DFT results

When RbCdGaBr6 in P312 is calculated with DFT (r2SCAN), the lowest optical phonon at the zone centre (negative if imaginary) is 35.49 cm⁻¹, the mean electronic relative permittivity is 3.096, the long-wavelength refractive index (mean over directions) is 1.760 and the birefringence (extraordinary less ordinary index) is -0.170.

We ran PET-MAD-S 1.6 (machine-learned potential) on rock-salt tantalum carbide in Fm-3m (+3% axial strain along [111] at fixed cross-section) and found that its lowest optical phonon at the zone centre (negative if imaginary) is 480.3 cm⁻¹.

We ran PET-MAD-S 1.6 (machine-learned potential) on Lu$_{4}$Se$_{5}$S in Pm and found that its lowest optical phonon at the zone centre (negative if imaginary) is 46.38 cm⁻¹.

When PbSn$_{6}$Si$_{3}$ in R3m is calculated with DFT-PBEsol, the lowest optical phonon at the zone centre (negative if imaginary) is 20.69 cm⁻¹.

When Sr$_{2}$BaO$_{3}$ in Immm is calculated with MACE-MPA-0 (machine-learned potential), the lowest optical phonon at the zone centre (negative if imaginary) is -153.6 cm⁻¹.

We ran DFT (r2SCAN) on RbCsSbF$_{5}$ in Amm2 (-0.8% biaxial strain parallel to (100)) and found that its lowest optical phonon at the zone centre (negative if imaginary) is 27.55 cm⁻¹, its mean electronic relative permittivity is 2.373 and its long-wavelength refractive index (mean over directions) is 1.540.

We ran PET-MAD-S 1.6 (machine-learned potential) on CoZr$_{2}$Si$_{2}$ in C2/m (uniaxial strain ε = -0.8% along [010]) and found that its lowest optical phonon at the zone centre (negative if imaginary) is 121.0 cm⁻¹.

When BiIn$_{4}$Sb$_{3}$ in P-43m is calculated with vdW-DF2, the lowest optical phonon at the zone centre (negative if imaginary) is 29.25 cm⁻¹.

We ran HSE03 on InRuSc$_{2}$ in P4/mmm (under 1 GPa) and found that its lowest optical phonon at the zone centre (negative if imaginary) is 117.7 cm⁻¹.

When AcCsTe$_{2}$ in P6$_{3}$/mmc is calculated with DFT-PBEsol, the lowest optical phonon at the zone centre (negative if imaginary) is 23.22 cm⁻¹, the mean electronic relative permittivity is 5.861, the long-wavelength refractive index (mean over directions) is 2.421 and the birefringence (extraordinary less ordinary index) is -0.241.

We ran hybrid DFT (HSE06) on Fr2CdH4 in I4/mmm (+3.6% shear strain between [001] and [110]) (remark: doubtful: two programs disagree under PBEsol) and found that its lowest optical phonon at the zone centre (negative if imaginary) is -186.6 cm⁻¹.

We ran DFT (r2SCAN) on Cu3AsSe4 in P-43m (at 0.5 GPa) and found that its lowest optical phonon at the zone centre (negative if imaginary) is 61.95 cm⁻¹.

When Ge$_{5}$SiN$_{8}$ in F-43m (+0.75% biaxial strain parallel to (111)) is calculated with DFT-PBEsol, the lowest optical phonon at the zone centre (negative if imaginary) is 141.8 cm⁻¹, the mean lattice thermal conductivity at 300 K is 39.80 W/(m K), the lattice thermal conductivity across the c axis at 300 K is 39.38 W/(m K), the lattice thermal conductivity along the c axis at 300 K is 40.65 W/(m K) and the mean lattice thermal conductivity at 300 K with a single isotope of each element is 41.82 W/(m K).

When BaAgAu2Ga in I-4m2 is calculated with PET-OMat-S (machine-learned potential), the lowest optical phonon at the zone centre (negative if imaginary) is 34.65 cm⁻¹.

We ran hybrid DFT (HSE06) on CdLaAg2 in R-3m and found that its lowest optical phonon at the zone centre (negative if imaginary) is 47.11 cm⁻¹.

We ran PET-OMat-S+D3(BJ) (machine-learned potential) on SnSc$_{2}$MgN$_{4}$ in I-42m and found that its lowest optical phonon at the zone centre (negative if imaginary) is 182.0 cm⁻¹.